DFT results

formula & symmetry & system & method & remark & result \\
\hline
amorphous indium gallium zinc oxide with an atomic ratio of In:Ga:Zn = 1:3:2 & - & O atom (of those within 4 Å) whose 1s level changes most at an O vacancy (charge 0) & r²SCAN with a full core hole & such values missed their lab check; a learned potential made the glass & change in centroid energy of an atom's O K-edge absorption on introducing the defect, averaged over the 3 sites with a first coordination shell of 1 In and 2 Ga -0.23 eV; shift of the centroid of the O K-edge absorption (relative to the same atom without the defect, mean over the 3 sites where it's bonded to 1 In, 2 Ga and 1 Zn) -0.06 eV \\
monoclinic-phase (001) HfO$_2$ on top of a-SiO$_2$ & - & Si atom (bonded to 3 O at 1.68 to 1.73 Å and 1 Hf at 3.00 Å; 1.4 Å from the defect's centre; 0.6 Å into the amorphous SiO2 from the interface) at an O vacancy (charge 0; 0.2 Å into the monoclinic HfO2 from the interface) in a stack & PBEsol ΔSCF on HSE06 geometries & atoms' shifts narrowly missed their lab check; one small model of the interface; the frozen core made Si's shifts 12% too large in test molecules & defect-induced shift in the Si 2p binding energy of the same atom -1.25 eV; initial-state component of the Si 2p CLS vs. the same atom in the defect-free cell -0.74 eV; Si 2p ΔBE, final-state part (with defect minus without, same atom) -0.51 eV \\
gaseous Al2Me6 & - & - & PBE0-D3(BJ) & - & molecular dipole 0.18 D; energy of the highest occupied molecular orbital -7.48 eV; calculated E$_{gap}$ (HOMO-LUMO) 7.07 eV; zero-point vibrational energy (ZPVE) 566.7 kJ/mol; molar entropy under standard conditions of pressure, 298 K 510 J/(mol K); ω of the strongest IR band (harmonic) 717 cm⁻¹ \\
α-cristobalite SiO2(101) with 4.9 single silanols per nm² & - & C atom (in a molecule with no bond to the surface; bonded to 3 H and C; C-C 1.51 Å; one of 3 alike) of intact adsorbed Hf(NEtMe)4, coverage 0.61 per nm² & r²SCAN on r²SCAN+rVV10 geometries & at best metastable, as a reacted form is lower & Bader charge on C in the ground state -0.02 e; QTAIM charge of C in the presence of the core hole, including the hole's charge -1.12 e; core-hole-induced increase in the adsorbate's Bader electron count (overestimates CT) 0.05; range of initial-state C 1s core-level shifts among like atoms (max − min) 0.22 eV \\
bare W(110) surface & - & reaction Mo(CO)6 → Mo(CO)5* + CO* at a full inhibitor layer of trichloro(propyl)silane (bound by Si(nPr)Cl3 → SiC3H7* + 3 Cl*; 1.3 per nm²), at a gas pressure of 10 Pa, in a 1.48 nm² simulation cell & transition-state theory on r²SCAN+rVV10 & not checked against measurements; an unconfirmed saddle; the inhibitors move aside, over an unknown barrier; with estimated vibrations & Arrhenius parameter E$_a$ for the rate constant from the adsorbed state at 250 °C 0.45 eV; log10 of the attempt frequency for reaction from the adsorbed state in s⁻¹ at 250 °C 13.1; log10 of the rate constant from the adsorbed state in s⁻¹ at 250 °C 8.8; log10(k$_{rev}$/s⁻¹) at 250 °C 6.9; log10 of forward reaction events per site per second at 250 °C, disregarding the reverse reaction 4.2 \\
low-density a-InGaZnO$_4$ model with ρ = 5.53 g·cm⁻³ & - & O atom (bonded to 1 Ga and 2 Zn; 2.62 Å from the defect) at interstitial H (charge -1; as H on metal; nearest metals Zn at 1.7 Å, Zn at 1.9 Å, Zn at 2.1 Å, Ga at 2.7 Å and Zn at 2.7 Å) & LAK on r²SCAN geometries & such values missed their lab check; a learned potential made the glass; usually not the lowest form at this charge & electric quadrupole coupling constant C_Q of the O-17 nucleus 4.70 MHz \\
bare TiN(100) & - & C atom (bonded to O and Mo; one of 5 alike) of intact adsorbed Mo(CO)6, coverage 0.86 per nm² & r²SCAN ΔSCF on r²SCAN+rVV10 geometries & not checked against measurements & initial-state part of the C 1s shift (relative to C bonded to O and Mo in gaseous hexacarbonylmolybdenum, after adding the adsorbate-free surface's work function) -1.16 eV \\
hydroxylated alpha-Al$_2$O$_3$ (0001) surface with 15.3 bridging OH groups per square nanometre & - & reaction O-H* + Ru(EtCp)(dmpd) → O-Ru(EtCp)* + Hdmpd (first ligand exchange; dmpd = 2,4-dimethylpentadienyl), in-plane supercell area 1.37 nm² & rev-vdW-DF2//r²SCAN+rVV10 & not checked against measurements; includes a rearrangement after desorption & ΔE$_{des}$ of the gaseous product -0.30 eV \\
elemental tantalum (Ta) & Im-3m & hop of a single Ir impurity into an adjacent Ta vacancy, jump vector (0.5, 0.5, 0.5) in fractional coordinates, jump length 2.86 Å & PBEsol + a wind-force scattering model & the same calculation in r2SCAN missed its lab check; its sign is often wrong in transition metals & K (= Z*$_w$·ρ, j ∥ jump direction, negative along the electron flow) 69 μΩ cm \\
antiferrodistortive strontium titanium trioxide & - & $\mathrm{Zr_{Ti}}$, charge state 0 & r2SCAN & such values missed their lab check & initial-state chemical shift of the O 1s binding energy with respect to the defect-free host, averaged over 4 atoms located 2.0 Å from the center of the defect -0.03 eV; initial-state chemical shift of the O 1s binding energy with respect to the defect-free host, averaged over 2 atoms located 2.1 Å from the center of the defect -0.03 eV; initial-state O 1s core-level binding energy shift relative to the pristine crystal for an atom 4.2 Å from the defect center 0.04 eV \\
4H-carborundum & - & $\mathrm{Ta_{i}}$, 4H polytype, charge 0, spin 1/2, about C3v symmetry, nucleus: Si with 4 C at 1.86 to 1.88 Å, 4.98 Å from the atom with the most spin, mean of 3 alike & r²SCAN on HSE06 geometries & - & Voronoi spin population of the atom 0.004 electrons \\
the aqueous cleavage of the Si-N bond of Si(NHSiH3)F2-NHSiH3 (a cluster model of silicon nitride) by HF with H3O⁺ & - & 3 further explicit waters, etchant at 1 mol/L, its parts already together, associative path & ωB97M-V/C-PCM//B3LYP-D4 & this method missed its lab check; ωB97M-V's Si-N barriers are far below those from measured etch rates & overall free-energy barrier ΔG‡ (25 °C, largest climb from the reactants or any earlier minimum) 59.0 kJ/mol; per-bond log10 TST rate (rate in s⁻¹) for 1 M preassociated etchant at T = 25 °C 2.5 \\